a-SiO₂ slab with 4.1 surface OH per nm², RuO4 adsorbed on a full inhibitor layer of HCOOH (bound by HCOOH + OH* → CHO2* + H2O; 4.1 per nm²), in-plane cell area 1.45 nm², pressure of the gas 10 Pa; transition-state theory on ωB97M-V//r2SCAN+rVV10 (remark: not checked against measurements; one patch of a glass that a learned potential made; the slab has a lower form; with estimated vibrations); log10 of the equilibrium fractional coverage by the intact molecule at 250 °C, ignoring reactions: -5.7
bare Cu(111), HfCl4 adsorbed on a full inhibitor layer of CF3COOH (bound by CF3COOH → C2O2F3* + ½ H2; 6.1 per nm²), 1.48 nm² cell, gas at 10 Pa; transition-state theory on rev-vdW-DF2//r2SCAN+rVV10 (remark: not checked against measurements; with estimated vibrations); log10 of the equilibrium fractional coverage by the intact molecule at 250 °C, ignoring reactions: -10.7
amorphous Al2O3 with 7.2 OH per nm², Mo(CO)6 adsorbed on a full inhibitor layer of HCOOH (bound by HCOOH + OH* → CHO2* + H2O; 4.5 per nm²), 1.11 nm² cell, gas at 10 Pa; transition-state theory on rev-vdW-DF2//r2SCAN+rVV10 (remark: not checked against measurements; one patch of a glass that a learned potential made; the slab has a lower form; with estimated vibrations); log10 of the equilibrium fractional coverage by the intact molecule at 250 °C, ignoring reactions: -9.3
Cu2O(100) with 5.6 bridging OH per nm² (a model of copper's native oxide), MoCl5 adsorbed on a full inhibitor layer of butanethiol (bound by BuSH + OH* → C4H9S* + H2O; 5.6 per nm²), less one molecule per cell,, 1.43 nm² cell, gas at 10 Pa; transition-state theory on optB88-vdW//r2SCAN+rVV10 (remark: not checked against measurements; with estimated vibrations); log10 of the equilibrium fractional coverage by the intact molecule at 400 °C, ignoring reactions: -5.4
amorphous Si3N4 with 4.3 NH2 and 4.3 NH per nm², tetrakis(ethylmethylamido)hafnium adsorbed on a full inhibitor layer of butanal (bound by butanal → C4H8O*; 0.9 per nm²), 1.16 nm² cell, gas at 10 Pa; transition-state theory on r2SCAN+rVV10 (remark: not checked against measurements; crowded by its periodic images; one patch of a glass that a learned potential made; the slab has a lower form; with estimated vibrations); log10 of the equilibrium fractional coverage by the intact molecule at 250 °C, ignoring reactions: -4.9
clean Ru(0001), phenol adsorbed, in-plane cell area 1.01 nm², pressure of the gas 10 Pa; transition-state theory on r2SCAN+rVV10; log10 of the equilibrium fractional coverage by the intact molecule at 250 °C, ignoring reactions: 0.0
clean Mo(110), tetrakis(dimethylamido)hafnium adsorbed on a full inhibitor layer of 3-hexyne (bound by hexyne → C6H9* + ½ H2; 3.3 per nm²), in-plane cell area 1.54 nm², pressure of the gas 10 Pa; transition-state theory on rev-vdW-DF2//r2SCAN+rVV10 (remark: not checked against measurements; with estimated vibrations); log10 of the equilibrium fractional coverage by the intact molecule at 250 °C, ignoring reactions: -10.1
clean W(110), (cyclopentadienyl)tris(dimethylamido)hafnium adsorbed on a full inhibitor layer of octylphosphonic acid (bound by OctPO3H2 → PC8H18O3* + ½ H2; 5.4 per nm²), less one molecule per cell,, in-plane cell area 1.48 nm², pressure of the gas 10 Pa; transition-state theory on optB88-vdW//r2SCAN+rVV10 (remark: not checked against measurements; the reference layer relaxed to a lower form; with estimated vibrations); log10 of the equilibrium fractional coverage by the intact molecule at 250 °C, ignoring reactions: -7.4
pristine TiN(100), 1,3-dimethylimidazol-2-ylidene adsorbed, in-plane cell area 1.16 nm², pressure of the gas 10 Pa; transition-state theory on optB88-vdW//r2SCAN+rVV10 (remark: not checked against measurements); log10 of the equilibrium fractional coverage by the intact molecule at 250 °C, ignoring reactions: -0.2
wurtzite CoO(0001) with 5.7 bridging OH per nm² (a model of native cobalt oxide), HfCl4 adsorbed on a full inhibitor layer of butanethiol (bound by BuSH + OH* → C4H9S* + H2O; 5.7 per nm²), less one molecule per cell,, in-plane cell area 1.40 nm², pressure of the gas 10 Pa; transition-state theory on rev-vdW-DF2//r2SCAN+rVV10 (remark: not checked against measurements; this method nearly closes the oxide's gap; with estimated vibrations); log10 of the equilibrium fractional coverage by the intact molecule at 250 °C, ignoring reactions: -7.9
θ-TaN(0001), with a full layer of NH in the places of the next N, butanethiol adsorbed, 0.89 nm² cell, gas at 10 Pa; transition-state theory on optB88-vdW//r2SCAN+rVV10 (remark: not checked against measurements; a structure isn't fully relaxed; its electronic state is in doubt); log10 of the equilibrium fractional coverage by the intact molecule at 250 °C, ignoring reactions: -7.2
a-TiO₂ slab with 4.1 surface OH per nm², MoO2Cl2 adsorbed on a full inhibitor layer of butylphosphonic acid (bound by BuPO3H2 + OH* → PC4H10O3* + H2O; 3.4 per nm²), less one molecule per cell,, in-plane cell area 1.46 nm², pressure of the gas 10 Pa; transition-state theory on optB88-vdW//r2SCAN+rVV10 (remark: not checked against measurements; one patch of a glass that a learned potential made; the reference layer relaxed to a lower form; with estimated vibrations); log10 of the equilibrium fractional coverage by the intact molecule at 400 °C, ignoring reactions: -7.1